Stillinger-Weber (force field) run on CdZn3Se3Te (R3m) finished: arithmetic mean of the Voigt and Reuss shear moduli = 29.31 GPa, Young's modulus (Voigt–Reuss–Hill average) = 76.63 GPa, second-order elastic constant C11 = 123.0 GPa, second-order elastic constant C12 = 52.49 GPa, second-order elastic constant C13 = 39.26 GPa, second-order elastic constant C33 = 95.49 GPa
r2SCAN meta-GGA run on Pt2Ni3Pb4 (P3m1) finished: lattice constant a = 4.324 Å, cell length c = 10.56 Å, volumetric mass density = 13.55 g/cm^3, mean nearest-neighbor separation = 2.637 Å, minimum distance from Ni to its nearest neighbors = 2.503 Å, distance from Ni to its farthest first-shell neighbor = 2.863 Å
r²SCAN50 run on ruthenocene (C10H10Ru) finished: calculated energy band gap = 8.42 eV
DFT (PBEsol) run on Be2GeSiBi4 (I-4) finished: density of states within about 0.2 eV of the Fermi energy = 0.052 states/eV per atom
vdW-DF-cx run on La2NiZnO6 (C2/m) finished: electron effective mass m* = 1.18 m0
HSE06 hybrid DFT run on AuInGeSe2S2 (C2), -1.6% uniaxial strain along [100] finished: calculated energy band gap = 1.73 eV
HSE06 hybrid DFT run on IrCo5 (P-62m) (remark: doubtful: it relaxed to a cell whose proportions differ from the given one's by over 8%) finished: magnetic moment per atom = 1.77 μ_B/atom
mTASK run on Pb4SSe2Te (F222) finished: optical transition energy (median) = 3.572 eV
DFT (PBEsol) run on Sr2ZrAu3Sb4 (P-4m2), on the lattice of Sr2ZrPd3Sb4 finished: mean nearest-neighbor separation = 2.831 Å, mean distance between the Au site and its first-shell neighbors = 2.747 Å
BEEF-vdW run on La3Rh2CdGa2 (Amm2) finished: V/N = 24.8 Å³/atom
HISS run on NiWSe4 (P2/c), +1.5% uniaxial strain along [100], other dimensions held finished: density of states within about 0.4 eV of the Fermi energy = 0.454 states/eV per atom
HSE06@PBE run on ordered AlSe0.5S0.5, two-dimensional crystal, on the lattice of Ga2SeS finished: calculated energy band gap = 2.73 eV
r²SCAN0 run on α-CF4 (C2/c), at 4 GPa finished: calculated minimum direct band gap = 14.01 eV
SevenNet-0 (machine-learned potential) run on VGaF3 (Pm-3m), +2% biaxial strain in the (001) plane, other dimensions held finished: strain energy = 5.979 meV/atom, ⟨σ∥⟩ (tension positive) = 3.086 GPa
r2SCAN meta-GGA run on Ti2Pt6B (Fm-3m) (remark: doubtful: two programs disagree under PBEsol) finished: density of states within about 0.2 eV of the Fermi energy = 1.058 states/eV per atom, spin polarization around the Fermi energy = 82.69 %, highest spin moment of any atom = 0.984 μ_B
mBEEF run on Fr3NaBrCl3 (Amm2) finished: heat of formation = -2.04 eV atom⁻¹
r2SCAN meta-GGA run on LuFeSi (Pnma) finished: bulk modulus = 135 GPa
PET-OMat-S (machine-learned potential) run on ordered Ga0.4Al0.6As0.8Sb0.2 (Imm2) finished: heat of formation = -0.35 eV atom⁻¹
PET-OMAD-S (machine-learned potential) run on BaTa7O9 (P4/mmm) finished: V/N = 12.6 Å³/atom
PET-MAD-S 1.6 (machine-learned potential) run on V4MnRu (P4/mmm), +3% shear strain between [100] and [001] finished: strain energy = 2.847 meV/atom, τ = 2.381 GPa
vdW-DF run on LiSnH (P2_1/m) finished: heat of formation = -0.15 eV atom⁻¹
HSE06 hybrid DFT run on Cd4SeSPo2 (Ama2) finished: calculated energy band gap = 0.46 eV
Stillinger-Weber (force field) run on ordered Hg0.5Zn0.5S0.75Te0.25 (R3m), +1% biaxial strain in the (11-20) plane, other dimensions held finished: strain energy = 2.650 meV/atom, ⟨σ∥⟩ (tension positive) = 1.714 GPa
DFT-LDA run on PbCd2SeTe2 (P3m1), at 0.5 GPa (remark: doubtful: the result may owe much to the strain of another method's geometry) finished: electron effective mass m* = 0.15 m0
HSE06+BSE run on ordered Cd0.125Mg0.875S0.75Se0.25 (P3m1) finished: index of refraction n at a wavelength of 589 nm accounting for electron-hole attraction = 2.285
DFT (PBEsol) run on MnFe11Pt2Pd2 (Amm2), -0.8% biaxial strain in the (100) plane finished: lattice constant a = 3.850 Å, length of lattice vector b = 14.79 Å, cell length c = 6.973 Å, volumetric mass density = 10.64 g/cm^3, mean nearest-neighbor separation = 2.518 Å, minimum distance from Pd to its nearest neighbors = 2.534 Å
HSE06 hybrid DFT run on GaN4 (C2/m) (remark: without LO-TO splitting) finished: ω_max(Γ) = 1386 cm⁻¹
MACE-MPA-0 (machine-learned potential) run on GdSn3 (Pm-3m) (remark: not the ground state) finished: arithmetic mean of the Voigt and Reuss shear moduli = 20.72 GPa, Young's modulus (Voigt–Reuss–Hill average) = 55.98 GPa, second-order elastic constant C11 = 76.44 GPa, second-order elastic constant C12 = 55.71 GPa, second-order elastic constant C44 = 32.84 GPa, isotropic Poisson ratio (VRH) = 0.351
DFT (PBEsol) run on Zr2CoZn (P4/mmm) (remark: not the ground state; doubtful) finished: bulk modulus = 138 GPa
r2SCAN meta-GGA run on ordered CdAl1.5Ga0.5Te4 (C2) finished: V/N = 33.0 Å³/atom
PET-OMat-S (machine-learned potential) run on Zr2AuZn3 (R-3m) finished: bulk modulus = 105 GPa
DFT (PBEsol) run on AgCu2AsSe4 (I-42m) finished: lowest optical-branch frequency at the BZ center (negative for an imaginary mode) = 27.00 cm⁻¹